First-principles data

Formula  Case  Method  Remark  Impurity segregation energy from substitutional solution in bulk copper, energetically most favourable site (negative if bound) [eV]
In at the Σ13 (510)[001] symmetric tilt grain boundary in fcc Cu  one solute atom per 0.98 nm²  RPBE  the same calculation in r2SCAN missed its lab check  -1.02
In at the Cu(001)/TiN(001) coincidence interface  one solute atom per 0.83 nm², matched at 13:9 surface cells, rotated by 33.7°, TiN strained by 1.5% and 1.5%  r2SCAN meta-GGA  not checked against measurements; an idealized interface, with no sites tried inside the TiN  -0.84